Simulation summary

At the transition-state theory on optB88-vdW//r2SCAN+rVV10 level, the reaction RuCpEt(CO)2 → Ru(C5H5)(CO)2* + Et* (RuCpEt(CO)2 = dicarbonyl(cyclopentadienyl)(ethyl)ruthenium) at a full inhibitor layer of bis(dimethylamino)dimethylsilane (bound by SiMe2(NMe2)2 → SiC4H12N* + C2H6N*; 1.1 per nm²) on pristine (100) surface of TiN (1.78 nm² cell, gas at 10 Pa) (remark: not checked against measurements; its electronic state is in doubt; other bonds change too; the inhibitors move aside, over an unknown barrier; with estimated vibrations) shows a Arrhenius activation energy of the reaction from the adsorbed state (250 °C) of 1.61 eV, a log10 of the rate constant of the reaction from the adsorbed state in s⁻¹ (250 °C) of -0.6, a log10 of the reverse rate constant in s⁻¹ (250 °C) of 4.1 and a log10 of the forward rate per site in s⁻¹, ignoring the reverse reaction (250 °C) of -6.0.

According to optB88-vdW//r2SCAN+rVV10, (cyclopentadienyl)trimethoxohafnium adsorbed on bare C54 TiSi2(001) surface (1.57 nm² cell) (remark: not checked against measurements; the slab has a lower form) has a molecular adsorption energy (negative if bound) of -3.40 eV.